Simulation summary

When NiOsO4 (space group Cmmm, no. 65) (face: (3 1 1)) is calculated with r2SCAN, with faces that a learned potential relaxed and DFT didn't, the energy of formation of a 5 nm nanocrystal based on surface slabs optimised with an ML potential instead of DFT is -1.067 eV per atom.
We ran r²SCAN on Sr2Mg12Pt7 (space group P-6, no. 174) and found that its volume per atom is 20.0 Å³ per atom.
When the (310) surface of Hf3C2O (space group C2/m) is calculated with r²SCAN, the surface energy is 1.81 J m-2.
When Sr7MgW16O48 (space group C2/m, no. 12) is calculated with r2SCAN+U, the net magnetization is 0.00 μB/atom.